Formula & Symmetry & Case & Functional & Remark & VBM depth below vacuum [eV] \\
\hline
MgCdZn2Te4 & R3m, No. 160 & (11-20) surface, 4.4 Å slab & DFT-LDA & - & 5.7 \\
RbAlS2 & Ama2 & (110) surface, 5.2 Å film & HSE & - & 5.9 \\
PbCdSnS3 & P3m1, No. 156 & (11-20) surface, 8.1 Å slab & r²SCAN & - & 4.9 \\
ZrSnPtS6 & Cm, No. 8 & nanosheet, 2 monolayers & r2SCAN+rVV10 & - & 6.7 \\
Ga2Al3P4As & Imm2, No. 44 & (010) surface, 5.8 Å slab & r²SCAN & - & 5.7 \\
CsHg2GaSe4 & I222, No. 23 & (001) surface, 9.1 Å slab & GGA-PBEsol & - & 5.6 \\
TlInF3 & I4/mmm, No. 139 & (100) surface, 8.6 Å slab & vdW-DF2 & - & 5.8 \\
BaAl2Te4 & P4/nbm & (100) surface, 4.2 Å film & DFT-LDA & - & 5.4 \\
AgAlS2 & Pna2_1, No. 33 & (010) surface, 7.9 Å slab & HSE & - & 6.8 \\
MgZnTe2 & I-42d, No. 122 & (110) surface, 6.7 Å slab & HSE & - & 6.0 \\
Sr2AsI & R-3m & (11-20) surface, 18.2 Å film & HISS & - & 4.0 \\
RbMgSbBr6 & P312, No. 149 & (11-20) surface, 10.6 Å slab & GGA-PBEsol & - & 6.5 \\
LuTlPo2 & R-3m, No. 166 & (11-20) surface, 13.2 Å slab & GGA-PBEsol & - & 4.2 \\
Ca2CrN3 & P-1 & (100) surface, 9.4 Å film & revTPSS & - & 2.5 \\
Hf2CN4 & P-3m1, No. 164 & (11-20) surface, 7.0 Å slab & HISS+SOC & - & 6.1 \\
Rb2TeAt6 & I4/m, No. 87 & (101) surface, 6.7 Å slab & MS1 & - & 5.7 \\
MgCd2ZnS4 & R3m & (11-20) surface, 4.0 Å film & GGA-PBEsol & - & 6.1 \\
Na3Ba3As2Bi & P-62m, No. 189 & (10-10) surface, 7.1 Å slab & GGA-PBEsol & - & 2.3 \\
SnGeSe4 & C2/c, No. 15 & nanosheet, 2 monolayers & HSE06+D3 & - & 6.3 \\
WSeTe & Pmmn & sheet, 1 layer & DFT-LDA & - & 4.9 \\
Cr2TeO6 & P4_2/mnm, No. 136 & (001) surface, 13.7 Å slab & HSE & - & 8.3 \\
BaGaAlTe4 & - & (100)-oriented film, around 8 Å in thickness, indices relative to the ordered structure's axes, outermost Te exchanged for Se & HSEsol & - & 6.0 \\
AgZnGaSe3 & Cm, No. 8 & (010) surface, 4.0 Å slab & N12-SX & doubtful: this k-mesh is coarse for a metal & 5.9 \\
Cd2Hg2STe3 & Cm & (010) surface, 4.5 Å film & HISS & - & 6.0 \\
Ga2AsSb & P21 & (100) surface, 7.6 Å film & r²SCAN & - & 4.5 \\
Si2Se & Cmcm & sheet, 1 layer & r²SCAN & - & 4.9 \\
γ-TeO2 & - & (100) surface, 4.3 Å slab & HSE & - & 6.9 \\
NaLi2Sb & Fm-3m, No. 225 & (110) surface, 16.7 Å slab & r2SCAN+rVV10 & - & 3.9 \\
W2S3Se & Cm, No. 8 & nanosheet, 1 layer thick & optB88-vdW & doubtful & 6.0 \\
GaAl4PAs4 & Imm2 & (100) surface, 8.0 Å film & DFT-LDA & - & 5.6 \\
SrNiF6 & R-3m & (11-20) surface, 10.7 Å film & PBEsol+U & - & 8.9 \\
GaSF & Pnnm & sheet, 4 layers & r²SCAN & - & 8.8 \\